* hydroxylated (0001) surface of α-Al₂O₃ at a bridging OH coverage of 15.3 nm⁻², band of the bend of OH bonded to two Al (the 2nd highest in wavenumber of 7 such; 2 modes per cell) at the reacting site before the step O-H* + (O)2MoF4* → (O)3MoF3* + HF (earlier: MoF6 binds at O-H and loses F as HF, then the grafted group loses F as HF to another O-H), A_cell = 1.4 nm²: r2SCAN+rVV10 (remark: not checked against measurements) infrared intensity per cell for polarization perpendicular to the surface 9.2 km/mol
* OH-terminated amorphous HfO₂ (6.7 OH nm⁻²), band of the bend of OH bonded to two Hf (the 3rd highest in wavenumber of 6 such; one mode per cell) at the reacting site before the step O-H* + O-HfCl3* → (O)2HfCl2* + HCl (earlier: HfCl4 binds at O-H and loses Cl as HCl), A_cell = 1.2 nm²: r2SCAN+rVV10 (remark: not checked against measurements; one small patch, and a learned potential made the glass) infrared intensity per cell for polarization perpendicular to the surface 54 km/mol
* hydroxylated α-cristobalite SiO₂(101) (single silanols, 4.9 OH/nm²), band of the C-C stretch of CH2 bonded to two C (mixed with the bend of CH bonded to two C and Ir; 2 modes per cell) at the reacting site after the step O-H* + Ir(MeCp)(chd) → O-Ir(chd)* + MeCpH (chd = 1,3-cyclohexadiene), A_cell = 1.6 nm²: rev-vdW-DF2 (remark: not checked against measurements; the product may have lower forms) infrared intensity per cell for polarization perpendicular to the surface 7.1 km/mol
* otherwise Cl-covered Ge(001)-2×1, band of the antisymmetric Si-H stretch of SiH3 bonded to Ge (2 modes per cell) at the reacting site after the step SiH4(g) → SiH3* + H* (at the two atoms of one dimer (bare Ge and bare Ge)), 2.6 nm² cell: PBEsol (remark: not checked against measurements; the product may have lower forms; rough, from few k-points) per-cell infrared absorption intensity summed over x and y in the surface plane 84 km/mol
* Si(100)-(2×1) with 0.5 ML OH and 0.5 ML H (one of each on every dimer, OH all on one side of the row), band of the symmetric Mo-O stretch of O bonded to Mo (one mode per cell) at the reacting site after the step O-H* + MoO2Cl2 → O-MoO2Cl* + HCl, A_cell = 1.2 nm²: PBEsol (remark: not checked against measurements; the product may have lower forms) infrared intensity per cell for polarization perpendicular to the surface 0.5 km/mol
* β-Si₃N₄(0001) with 6.0 NH₂/nm² and 6.0 NH/nm², band of the wag of NH2 bonded to Mo and Si (mixed with the twist of NH2 bonded to Mo and Si; one mode per cell) at the reacting site after the step Mo(CO)6 → Mo(CO)5* + CO, A_cell = 1.5 nm²: r2SCAN+rVV10 (remark: not checked against measurements; the product may have lower forms) infrared intensity per cell for polarization perpendicular to the surface 53 km/mol
* adsorbate-free Mo(110), band of the symmetric Mo-C stretch of CH3 bonded to three Mo (one mode per cell) at the reacting site after the step AlMe3 → AlMe2* + Me*, A_cell = 1.1 nm²: PBEsol (remark: not checked against measurements; the product may have lower forms) infrared intensity per cell for polarization perpendicular to the surface 0.1 km/mol
* OH-terminated amorphous InGaZnO₄ (6.9 OH nm⁻²), band of the antisymmetric N-C stretch of CH2 bonded to C and N (mixed with the rock of CH3 bonded to C; one mode per cell) at the reacting site before the step O-SiH2(NEt2)* + H2O → O-SiH2(OH)* + HNEt2 (earlier: SiH2(NEt2)2 binds at O-H and loses NEt2 as HNEt2), A_cell = 1.2 nm²: PBEsol (remark: not checked against measurements; one small patch, and a learned potential made the glass) infrared intensity per cell for polarization perpendicular to the surface 1.1 km/mol